First-principles data

[DFT-r2SCAN] CePtCd in P-62m, no. 189: N(EF) including spin-orbit coupling = 1.10 per eV per atom
[r2SCAN+rVV10] Cs2KSb2Cl9 in P-3m1, no. 164: computed min. direct gap (incl. SOC) = 2.33 eV
[r2SCAN+rVV10] GaTeS3 in P21/c: C11 = 34.6 GPa, C12 = 10.3 GPa, C13 = 17.2 GPa, C22 = 47.0 GPa, C23 = 5.1 GPa, C33 = 55.4 GPa
[DFT-HSE06] Fr2LiCeCl6 in Fm-3m, no. 225: maximum magnitude of the atomic-sphere moment μ(Ce) = 0.98 Bohr magnetons